{"formula": "NdAuIn", "sg": "P-62m", "xc": "PBEsol", "bulk modulus B [GPa]": 89}
{"formula": "Nd2NCl2F", "sg": "Ibam", "xc": "G₀W₀@r²SCAN", "remark": "4f levels left out", "calculated minimum direct gap minus fundamental gap from G0W0, excluding exciton binding [eV]": 0.12}
{"formula": "CdZn3O4", "sg": "Pmn21", "xc": "r²SCAN", "bulk modulus B [GPa]": 138}
{"formula": "diamond-cubic Ge", "sg": "Fd-3m", "case": "Ir on Ge's site", "xc": "the study of a defect (r²SCAN, against HSE06's band edges)", "E_form (mid-gap Fermi level, growth conditions favoring the defect) [eV]": 1.47}
{"formula": "CoCr3Te8", "sg": "C2/m", "xc": "r²SCAN+rVV10", "total magnetic moment per atom [μB/atom]": 0.0}
{"formula": "Li3Pt", "sg": "Fm-3m", "xc": "r²SCAN", "crystal density [g cm⁻³]": 6.52, "ΔE vs. competing phases [meV/atom]": 23, "atomisation energy per atom [eV per atom]": 3.01, "electronic density of states at the Fermi level N(E_F) [per eV per atom]": 0.30}
{"formula": "CdAl4As4Se", "sg": "R3m", "xc": "r²SCAN", "bulk modulus B [GPa]": 70}
{"formula": "BaCu3Al2", "sg": "Cmcm", "case": "(100) surface", "xc": "r²SCAN", "surface energy per unit area [J/m²]": 0.9}